Simulation summary

Q: What does r²SCAN+rVV10 on rev-vdW-DF2 geometries give for an ordered monolayer of the alkene C14H12 (Ge-H* + R-CH=CH2 → Ge-CH2CH2R*, R = biphenyl-4-yl) on 2×1 reconstruction of Ge(100) with one H at each end of every dimer (3.13 molecules per nm², 2 per cell) (remark: not checked against measurements)?
A: The average reaction energy per adsorbate (uncoated surface and gas as reference, negative = favourable) is -1.91 eV.

Task: estimate the rev-vdW-DF2 result for an ordered monolayer of the sulfonic acid C6H6O3S (R-SO3H → RSO3* + ½ H2, R = phenyl) on bare Co(0001) (4.76 molecules per nm², 2 per cell) (remark: not checked against measurements).
Answer: average reaction energy per adsorbate (uncoated surface and gas as reference, negative = favourable) -1.63 eV, SAM formation energy per area vs the unfunctionalized surface and gas-phase precursor (favorable when negative) -7.7 eV/nm² and work function of the bare surface 5.23 eV

Task: estimate the rev-vdW-DF2 result for an ordered monolayer of the thiol C11H24OS (R-SH → RS* + ½ H2, R = 11-hydroxyundecyl) on (111) face of bare nickel (4.81 molecules per nm², 1 per cell) (remark: not checked against measurements).
Answer: average reaction energy per adsorbate (uncoated surface and gas as reference, negative = favourable) -2.59 eV, SAM formation energy per area vs the unfunctionalized surface and gas-phase precursor (favorable when negative) -12.5 eV/nm² and work function of the bare surface 5.38 eV

Q: What does r²SCAN+rVV10 on rev-vdW-DF2 geometries give for an ordered monolayer of the phosphonic acid C10H6F17O3P (R-PO(OH)2 → RPO3H* + H*, R = 1H,1H,2H,2H-perfluorodecyl, H* on a surface anion) on bare tetragonal SrTiO3(001), TiO2-ended (1.65 molecules per nm², 1 per cell) (remark: not checked against measurements)?
A: The average reaction energy per adsorbate (uncoated surface and gas as reference, negative = favourable) is -4.27 eV.